{"compound": "wurtzite GaN", "space_group": "P63mc", "system": "B on Ga's site next to F on N's site, charge +1, spin 1/2, about C1 symmetry, nucleus: Ga with 4 N at 1.93 to 1.96 Å, 3.15 Å from the atom with the most spin", "method": "hybrid DFT (HSE06)", "remark": "this charge is never the stable one; the isotropic part lacks core polarization", "principal ⁶⁹Ga hyperfine value (smallest in size) [MHz]": 83.9, "principal ⁶⁹Ga hyperfine value (middle in size) [MHz]": 84.2, "principal ⁶⁹Ga hyperfine value (largest in size) [MHz]": 94.8}
{"compound": "monoclinic gallium oxide", "system": "beryllium on the gallium site adjacent to chlorine on the oxygen site (BeGa–ClO), charge +1, spin 1/2, on the Ga site with 4 O at a mean 1.84 Å and the O site with 3 Ga at a mean 1.91 Å, about C1 symmetry, nucleus: Ga with 6 O at 1.91 to 2.10 Å, 2.1 Å from the atom with the most spin", "method": "hybrid DFT (HSE06)", "remark": "the isotropic part lacks core polarization", "principal ⁶⁹Ga hyperfine value (smallest in size) [MHz]": -32.4, "principal ⁶⁹Ga hyperfine value (middle in size) [MHz]": -32.9, "principal ⁶⁹Ga hyperfine value (largest in size) [MHz]": -33.9}
{"compound": "zincblende gallium arsenide", "space_group": "F-43m", "system": "nitrogen on the arsenic site adjacent to silicon on the gallium site (NAs–SiGa), charge 0, spin 1/2, about Cs symmetry, nucleus: Ga with 4 As at 2.45 to 2.48 Å, 7.59 Å from the atom with the most spin, mean of 2 alike", "method": "hybrid DFT (HSE06)", "remark": "this charge is never the stable one; probably depends on the cell's size; rough, as it's sensitive to the k-mesh; the isotropic part lacks core polarization", "principal ⁶⁹Ga hyperfine value (smallest in size) [MHz]": 144, "principal ⁶⁹Ga hyperfine value (middle in size) [MHz]": 145, "principal ⁶⁹Ga hyperfine value (largest in size) [MHz]": 153}
{"compound": "zincblende gallium phosphide", "system": "oxygen on the phosphorus site adjacent to sulfur on the phosphorus site (OP–SP), charge +1, spin 1/2, about Cs symmetry, nucleus: Ga with 2 P at 2.37 Å and 1 S at 2.46 Å, with the most spin", "method": "hybrid DFT (HSE06)", "remark": "this charge is never the stable one; the isotropic part lacks core polarization", "principal ⁶⁹Ga hyperfine value (smallest in size) [MHz]": 2582, "principal ⁶⁹Ga hyperfine value (middle in size) [MHz]": 2583, "principal ⁶⁹Ga hyperfine value (largest in size) [MHz]": 2818}